Crystal	Symmetry	System	Theory	Remark	Result
Ag$_2$CdS$_4$Si	Pmn2$_1$	Nb$_\text{Cd}$, 1-in-4 replacement	r²SCAN+D3(BJ)	-	total magnetization of the cell 1.073 μ_B; maximum spin magnetic moment on a single atom 0.601 μ_B
MoNbTaW	F-43m	-	GGA-PBEsol	-	bulk modulus B$_0$ 250 GPa
CoO$_2$Rb$_5$Te	P4/mmm	V$_\text{Rb}^{0}$ (13-fold site), calculated in a cell of 36 atoms	DFT-LDA	-	total magnetization of the cell 8.999 μ_B; maximum spin magnetic moment on a single atom 1.876 μ_B
Ge$_3$IrLa$_2$	P6/mmm	Ru$_\text{Ir}$, 1-in-4 replacement	r2SCAN meta-GGA	-	N(E) within ~0.4 eV of E$_F$ 0.444 states/eV per atom
Sb$_6$Ti$_6$Zr	P6/mmm	-	GGA-PBEsol	-	bulk modulus B$_0$ 112 GPa
(100) CuGa$_2$Sc$_2$ surface	P4/mbm	12.9 Å thick film	DFT-LDA	-	E$_{vac}$ − E$_F$ 3.29 eV
(110) NbNi surface	P4/mmm	13.4 Å thick film	r2SCAN meta-GGA	-	E$_{vac}$ − E$_F$ 4.11 eV
AgMgPdSr	R3m	Ni$_\text{Pd}$, 1-in-8 replacement	r²SCAN+rVV10	-	N(E) within ~0.4 eV of E$_F$ 0.378 states/eV per atom
Ba$_3$O$_9$PbTi$_2$	P-3m1	V$_\text{O}^{0}$ (next to 2 Ti), 30-atom cell, μ$_i$ = μ$_i$(pure element)	SOGGA	doubtful: it includes the strain energy of another functional's geometry	formation energy 1.77 eV
tungstia	Pbcm	N$_\text{O}$ (site 1 of 3), 1-in-24 replacement	r2SCAN meta-GGA	-	total magnetization of the cell 1 μ_B; maximum spin magnetic moment on a single atom 0.642 μ_B
(111) AuCu3-type uranium trialuminide surface	-	4.9 Å thick film	HSE06 hybrid DFT	not the ground state	N(E) within ~0.2 eV of E$_F$ 0.499 states/eV per atom; near-E$_F$ spin polarization 15.71 %
Al$_3$FeSi$_2$	Pbcn	Mo$_\text{Fe}$, 1-in-4 replacement	PET-OMat-S (machine-learned potential)	-	ΔE$_{sub}$ 1.27 eV